Simulation summary

compound & symmetry & method & result \\
\hline
La$_{2}$Pt$_{4}$ZnSb$_{3}$ & P-4m2, no. 115 & r2SCAN & La-5d N(E$_{F}$) per eV per La atom 0.70; La-4f N(E$_{F}$) per eV per La atom 0.12; Pt-5d N(E$_{F}$) per eV per Pt atom 0.22; Zn-3d N(E$_{F}$) per eV per Zn atom 0.010; Sb-5s N(E$_{F}$) per eV per Sb atom 0.037; Sb-5p N(E$_{F}$) per eV per Sb atom 0.27 \\
CrMnFe & P-3m1, no. 164 & r2SCAN & Cr-3d N(E$_{F}$) per eV per Cr atom 0.96; Mn-3d N(E$_{F}$) per eV per Mn atom 0.71; Fe-3d N(E$_{F}$) per eV per Fe atom 0.65 \\
Ni$_{4}$Pt$_{3}$Zn & Pmma, no. 51 & r2SCAN & Ni-3d N(E$_{F}$) per eV per Ni atom 0.92; Pt-5d N(E$_{F}$) per eV per Pt atom 0.49; Zn-3d N(E$_{F}$) per eV per Zn atom 0.010 \\
Y$_{2}$PdN$_{2}$ & I4/mmm, no. 139 & r2SCAN & Y-4d N(E$_{F}$) per eV per Y atom 0.009; Pd-4d N(E$_{F}$) per eV per Pd atom 0.019; N-2p N(E$_{F}$) per eV per N atom 0.006 \\
Ti$_{3}$Ni$_{3}$PdAs$_{4}$ & Pm, no. 6 & r2SCAN & Ti-3d N(E$_{F}$) per eV per Ti atom 0.34; Ni-3d N(E$_{F}$) per eV per Ni atom 0.15; Pd-4d N(E$_{F}$) per eV per Pd atom 0.068; As-4s N(E$_{F}$) per eV per As atom 0.004; As-4p N(E$_{F}$) per eV per As atom 0.059 \\
ordered LaIn$_{0.5}$Ga$_{0.5}$ & Fm-3m, no. 225 & r2SCAN & La-5d N(E$_{F}$) per eV per La atom 0.55; La-4f N(E$_{F}$) per eV per La atom 0.057; In-5s N(E$_{F}$) per eV per In atom 0.031; In-5p N(E$_{F}$) per eV per In atom 0.21; Ga-4s N(E$_{F}$) per eV per Ga atom 0.035; Ga-4p N(E$_{F}$) per eV per Ga atom 0.20 \\
YPdSn & Pnma, no. 62 & r2SCAN & Y-4d N(E$_{F}$) per eV per Y atom 0.56; Pd-4d N(E$_{F}$) per eV per Pd atom 0.21; Sn-5s N(E$_{F}$) per eV per Sn atom 0.021; Sn-5p N(E$_{F}$) per eV per Sn atom 0.42 \\
TaPd2Pt8 & C2/m & r2SCAN & Ta-5d N(E$_{F}$) per eV per Ta atom 0.25; Pd-4d N(E$_{F}$) per eV per Pd atom 0.97; Pt-5d N(E$_{F}$) per eV per Pt atom 1.04 \\
MgAl3 & P63/mmc & r2SCAN & Al-3p N(E$_{F}$) per eV per Al atom 0.34 \\
K$_{2}$PdVS$_{4}$ & Fddd, no. 70 & r2SCAN+rVV10 & Pd-4d N(E$_{F}$) per eV per Pd atom 1.28; V-3d N(E$_{F}$) per eV per V atom 0.49; S-3p N(E$_{F}$) per eV per S atom 0.61 \\
LaAg4Au & F-43m & r2SCAN & La-5d N(E$_{F}$) per eV per La atom 0.95; La-4f N(E$_{F}$) per eV per La atom 0.090; Ag-4d N(E$_{F}$) per eV per Ag atom 0.064; Au-5d N(E$_{F}$) per eV per Au atom 0.029 \\
Sc$_{2}$Ag$_{2}$C & R-3m, no. 166 & r2SCAN & Sc-3d N(E$_{F}$) per eV per Sc atom 0.65; Ag-4d N(E$_{F}$) per eV per Ag atom 0.037; C-2p N(E$_{F}$) per eV per C atom 0.033 \\
Hf4CuSnC2 & P-6m2 & r2SCAN & Hf-5d N(E$_{F}$) per eV per Hf atom 0.97; Cu-3d N(E$_{F}$) per eV per Cu atom 0.17; Sn-5s N(E$_{F}$) per eV per Sn atom 0.015; Sn-5p N(E$_{F}$) per eV per Sn atom 0.15; C-2p N(E$_{F}$) per eV per C atom 0.16 \\
SrPtP & P213 & r2SCAN & Sr-4d N(E$_{F}$) per eV per Sr atom 0.20; Pt-5d N(E$_{F}$) per eV per Pt atom 0.18; P-3p N(E$_{F}$) per eV per P atom 0.21 \\
Bi$_{2}$Cu$_{2}$ScO$_{4}$Te$_{2}$ & I4/mmm, no. 139 & r2SCAN+rVV10 & Bi-6s N(E$_{F}$) per eV per Bi atom 0.018; Bi-6p N(E$_{F}$) per eV per Bi atom 0.038; Cu-3d N(E$_{F}$) per eV per Cu atom 0.18; Sc-3d N(E$_{F}$) per eV per Sc atom 0.008; O-2p N(E$_{F}$) per eV per O atom 0.017; Te-5s N(E$_{F}$) per eV per Te atom 0.015 \\
CaAgAu$_{4}$In$_{2}$ & R-3m, no. 166 & r2SCAN & Ca-3d N(E$_{F}$) per eV per Ca atom 0.37; Ag-4d N(E$_{F}$) per eV per Ag atom 0.057; Au-5d N(E$_{F}$) per eV per Au atom 0.081; In-5s N(E$_{F}$) per eV per In atom 0.13; In-5p N(E$_{F}$) per eV per In atom 0.50 \\